{"compound": "reaction GeF2Br2(g) + e⁻ → GeFBr2⁻(g) + F(g)", "method": "ωB97M-V//ωB97X-D3(BJ)", "remark": "not checked against measurements", "thermochemical threshold energy at 0 K [eV]": 1.16}
{"compound": "gas-phase ion-pair formation e⁻ + ScH(OMe)2 → ScH(OMe)⁺ + OCH3⁻ + e⁻", "method": "CCSD(T)//ωB97X-D3(BJ)", "remark": "not checked against measurements", "thermochemical threshold energy at 0 K [eV]": 9.83}
{"compound": "gas-phase EI fragmentation YCl3(C2H4) + e⁻ → [YCl2(C2H4)]⁺ + Cl + 2e⁻", "method": "ωB97M-V//ωB97X-D3(BJ)", "remark": "not checked against measurements", "thermochemical threshold energy at 0 K [eV]": 11.41}
{"compound": "NH2⁻ + Nb DEA channel of gaseous Nb(NH2)", "method": "ωB97M-V//ωB97X-D3(BJ)", "remark": "not checked against measurements", "thermochemical threshold energy at 0 K [eV]": 3.17}
{"compound": "dissociative attachment process e + BH3(NH3) → H⁻ + BH2(NH3) in the gas phase", "method": "PBE0-D3(BJ)//ωB97X-D3(BJ)", "remark": "not checked against measurements", "thermochemical threshold energy at 0 K [eV]": 3.57}
{"compound": "gas-phase dissociative ionization e⁻ + AcOnBu → CH3CH2CH2CH2OCO + CH3⁺ + 2 e⁻", "system": "parent molecule: butyl acetate", "method": "B2GP-PLYP-D3(BJ)//ωB97X-D3(BJ)", "remark": "this method's mean absolute error is over its lab check's limit", "thermochemical threshold energy at 0 K [eV]": 13.68}
{"compound": "gas-phase DEA pathway of InH(NH3) with InH⁻ as the ionic fragment and NH3 as the neutral fragment", "method": "ωB97M-V//ωB97X-D3(BJ)", "remark": "not checked against measurements", "thermochemical threshold energy at 0 K [eV]": 0.10}
{"compound": "gas-phase dissociative electron attachment e⁻ + InMe2(OAc) → InMe2 + OAc⁻", "method": "B2GP-PLYP-D3(BJ)//ωB97X-D3(BJ)", "remark": "not checked against measurements", "thermochemical threshold energy at 0 K [eV]": 1.40}
{"compound": "reaction SiH3Cl(g) + e⁻ → SiH3⁺(g) + Cl⁻(g) + e⁻", "method": "PBE0-D3(BJ)//ωB97X-D3(BJ)", "remark": "not checked against measurements", "thermochemical threshold energy at 0 K [eV]": 9.24}
{"compound": "process AlH2(g) + e⁻ → AlH(g) + H⁺(g) + 2e⁻", "method": "B2GP-PLYP-D3(BJ)//ωB97X-D3(BJ)", "remark": "not checked against measurements", "thermochemical threshold energy at 0 K [eV]": 15.62}
{"compound": "gas-phase dissociative ionization e⁻ + Ru(EtCp)(CO)2 → Ru(CO)2⁺ + EtCp + 2 e⁻", "method": "PBE0-D3(BJ)//ωB97X-D3(BJ)", "remark": "not checked against measurements", "thermochemical threshold energy at 0 K [eV]": 11.51}
{"compound": "gas-phase dissociative ionization e⁻ + ZnMe → Zn + CH3⁺ + 2 e⁻", "method": "B2GP-PLYP-D3(BJ)//ωB97X-D3(BJ)", "remark": "not checked against measurements", "thermochemical threshold energy at 0 K [eV]": 10.39}
{"compound": "gas-phase dissociative ionization e⁻ + Mg(OEt) → Mg⁺ + OEt + 2 e⁻", "method": "CCSD(T)//ωB97X-D3(BJ)", "remark": "not checked against measurements; a structure keeps a stray imaginary mode", "thermochemical threshold energy at 0 K [eV]": 10.19}
{"compound": "gas-phase dissociative electron attachment e⁻ + AlCl(OSiMe3) → AlCl + OSiMe3⁻", "method": "r2SCAN-D4//ωB97X-D3(BJ)", "remark": "not checked against measurements", "thermochemical threshold energy at 0 K [eV]": 1.04}
{"compound": "gas-phase dissociative ionization e⁻ + W(C2Me2)(CO)4 → W(C2Me2)(CO)3 + CO⁺ + 2 e⁻", "system": "C2Me2: 2-butyne", "method": "B2GP-PLYP-D3(BJ)//ωB97X-D3(BJ)", "remark": "not checked against measurements", "thermochemical threshold energy at 0 K [eV]": 16.01}
{"compound": "gas-phase dissociative electron attachment e⁻ + W(NtBu) → W + NtBu⁻", "method": "ωB97M-V//ωB97X-D3(BJ)", "remark": "not checked against measurements; a ground state's spin is unsure", "thermochemical threshold energy at 0 K [eV]": 5.08}
{"compound": "OH⁻ formation from gaseous LaO(OH) by electron-induced ion-pair dissociation, leaving LaO⁺", "method": "ωB97M-V//ωB97X-D3(BJ)", "remark": "not checked against measurements", "thermochemical threshold energy at 0 K [eV]": 8.20}
{"compound": "gas-phase ion-pair formation e⁻ + Si(NMe2)3(OMe) → Si(NMe2)3⁺ + OCH3⁻ + e⁻", "method": "r2SCAN-D4//ωB97X-D3(BJ)", "remark": "not checked against measurements", "thermochemical threshold energy at 0 K [eV]": 8.42}
{"compound": "the gas-phase dissociative electron attachment e⁻ + SiH2(iPr) → SiH2⁻ + iPr", "method": "CCSD(T)//ωB97X-D3(BJ)", "remark": "not checked against measurements", "thermochemical threshold energy at 0 K [eV]": 1.37}
{"compound": "gas-phase dissociative electron attachment e⁻ + ZnCl(Me-amd) → Zn(Me-amd)⁻ (rearranged) + Cl", "system": "Me-amd: N,N'-dimethylacetamidinato", "method": "r2SCAN-D4//ωB97X-D3(BJ)", "remark": "not checked against measurements", "thermochemical threshold energy at 0 K [eV]": 3.35}
{"compound": "gas-phase dissociative ionization e⁻ + MoCl5(SMe) → MoCl4(SMe) + Cl⁺ + 2 e⁻", "method": "r2SCAN-D4//ωB97X-D3(BJ)", "remark": "not checked against measurements", "thermochemical threshold energy at 0 K [eV]": 14.27}
{"compound": "gas-phase dissociative electron attachment e⁻ + SiF3(NMe2) → SiF3⁻ + NMe2", "method": "ωB97M-V//ωB97X-D3(BJ)", "remark": "not checked against measurements", "thermochemical threshold energy at 0 K [eV]": 2.03}
{"compound": "gas-phase DEA pathway of IrCl(CO) with IrCl⁻ as the ionic fragment and CO as the neutral fragment", "method": "PBE0-D3(BJ)//ωB97X-D3(BJ)", "remark": "not checked against measurements; a ground state's spin is unsure", "thermochemical threshold energy at 0 K [eV]": 0.99}
{"compound": "gas-phase dissociative ionization e⁻ + SeCl(SMe) → Se(SMe)⁺ + Cl + 2 e⁻", "method": "ωB97M-V//ωB97X-D3(BJ)", "remark": "not checked against measurements", "thermochemical threshold energy at 0 K [eV]": 10.88}